We ran DFT-HSE06 on NbSb7F40 (P-1, no. 2) and found that its theoretical band gap with spin-orbit coupling is 6.05 eV.

When K16YBi7Cl40 (Cm, no. 8) is calculated with HSEsol, the theoretical band gap with spin-orbit coupling is 3.63 eV, the density is 3.47 g/cm³ and the energy above competing phases is 0 meV/atom.

We ran r2SCANh on AgCu15Si8Se16S8 (P1) and found that its theoretical band gap with spin-orbit coupling is 1.80 eV, its density is 4.92 g/cm³ and its energy above competing phases is 29 meV/atom.

We ran DFT-HSE06 on ZrSi29N40 (Pm, no. 6) and found that its theoretical band gap with spin-orbit coupling is 4.70 eV.